Computed values

NiPt12Cu6 [R-3, No. 148] / DFT (r2SCAN) / electrons per atom (filled shells, Ni 3d): 8.8 / band centre from the Fermi level (filled shells, Ni 3d): -1.74 eV / electrons per atom (filled shells, Pt 5d): 9.0 / band centre from the Fermi level (filled shells, Pt 5d): -3.41 eV / electrons per atom (filled shells, Cu 3d): 9.7 / band centre from the Fermi level (filled shells, Cu 3d): -2.37 eV
IrPd4Pt4 [I4/mmm, No. 139] / DFT (r2SCAN) / volume: 15.0 Å³ per atom
Ba3Ag3Ga [C2/m, No. 12] / DFT (r2SCAN) / resistivity times mean free path along worst axis: 54.9 ×10⁻¹⁶ Ω m²
iron(III) tantalate [Cmmm, No. 65] / hybrid DFT (HSE06) / calculated band gap: 3.30 eV